First-principles data

1. sinoite (disilicon dinitride oxide), antisite nitrogen on the oxygen sublattice next to an oxygen monovacancy, charge 0, spin 1/2, about Cs symmetry, nucleus: N with 2 Si at 1.69 Å, part of the defect and with the most spin: HSE06 isotropic part of the nitrogen-14 hyperfine tensor 27.3 MHz, ¹⁴N dipolar HFCC A_dip (A∥ = A_iso + 2A_dip) 37.7 MHz, e²Qq/h (¹⁴N) 5.33 MHz, η_Q 0.44, spin density integrated over the atom's Voronoi cell 0.817 electrons, s-projected spin magnetization within the atom's PAW sphere 0.020 electrons
2. Σ27 (115)[1-10] symmetric tilt grain boundary in diamond-cubic C: PBEsol (remark: not checked against measurements; a lower structure may exist) grain-boundary energy, γ_GB 2.597 J/m2
3. clean AlN(10-10) surface, surface Al atom (bonded to 3 N, and to Cl of the adsorbate; level with the adsorbate-free surface's top heavy atom; Al-N 1.84 to 1.94 Å, Al-adsorbate Cl 2.24 Å; one of 2 alike) beside intact adsorbed TiCl4, 1.08 nm⁻² coverage: r²SCAN ΔSCF on r²SCAN+rVV10 geometries (remark: its lab check passed, but had no case like this; partly dissociated, with a bond stretched by over 18%) binding energy offset of the aluminum 2p3/2 photoemission peak from the substrate's own peak 1.23 eV, initial-state contribution to the Al 2p3/2 core-level shift relative to the substrate peak 1.17 eV, Al 2p3/2 XPS shift due to final-state effects, measured from the substrate's own peak 0.06 eV
4. Si substituting for Cu at the (211) twin boundary in θ-CuAl2, most stable site, one solute atom per 0.74 nm²: r2SCAN smallest Si-Cu spacing around the Si solute 2.33 angstrom, smallest Si-Al spacing around the Si solute 2.60 angstrom, Bader charge of the Si solute -1.50 e, Voronoi volume of the Si solute 13.3 Å^3